Computed values

Q: What does PBEsol+DMFT give for SeTeV (P-3m1)?
A: The largest lasting moment of a d shell in the paramagnet is 0.738 μB, the largest instantaneous moment of a d shell is 1.982 μB and the mass enhancement of the quasiparticles is 1.721.

Q: What does DFT (r2SCAN) give for CdPb3Se4 (I4/mmm) (I4/mmm order)?
A: The formation energy is -0.6 eV/atom.

Task: estimate the DFT (LDA) result for ordered RhIn0.25Al0.75 (P4/mmm) (-1% biaxial strain in the (001) plane).
Answer: density of states within about 0.2 eV of the Fermi level 0.315 states/eV per atom

Q: What does DFT (r2SCAN) give for ScHfNO2 (Imma) (at 2.5 GPa)?
A: The mean electron effective mass is 0.90 m_e.

Task: estimate the rev-vdW-DF2 result for S2Sn (R-3m) (+1% biaxial strain in the (10-10) plane).
Answer: mean electron effective mass 0.46 m_e

Q: What does GW (G0W0@r2SCAN) give for ordered MgTe0.2Se0.8 (Immm) (-1% biaxial strain in the (100) plane)?
A: The calculated smallest direct gap is 2.169 eV.

Q: What does DFT (r2SCAN) give for AlAuTe2 (I-42d)?
A: The bulk modulus is 56 GPa.

Task: estimate the SevenNet-0 (machine-learned potential) result for La2Ag3Au (Pmm2).
Answer: formation energy -0.5 eV/atom

Q: What does MACE-MPA-0 (machine-learned potential) give for AsOS2Sc3 (C2/m)?
A: The shear modulus (Hill average) is 36.67 GPa, the Young's modulus (Hill average) is 91.18 GPa, the Poisson's ratio (Hill average) is 0.243, the longitudinal speed of sound in a polycrystal is 5.520 km/s, the transverse speed of sound in a polycrystal is 3.216 km/s and the elastic Debye temperature is 395.3 K.

Task: estimate the PET-OMAD-S (machine-learned potential) result for Ca2Ge3Ir4Zn (P-4m2).
Answer: elastic constant C44 37.62 GPa, Poisson's ratio (Hill average) 0.370, longitudinal speed of sound in a polycrystal 4.270 km/s, transverse speed of sound in a polycrystal 1.937 km/s and elastic Debye temperature 250.0 K

Task: estimate the LDA+U result for F6Li2Sn (P-31m) (on the lattice of Li2PbF6).
Answer: calculated smallest direct gap 5.428 eV

Q: What does PET-OMat-S (machine-learned potential) give for CoPW4 (P4/mcc)?
A: The shear modulus (Hill average) is 98.97 GPa, the Young's modulus (Hill average) is 265.4 GPa, the elastic constant C11 is 410.4 GPa, the elastic constant C12 is 246.6 GPa, the elastic constant C13 is 194.8 GPa and the elastic constant C33 is 414.1 GPa.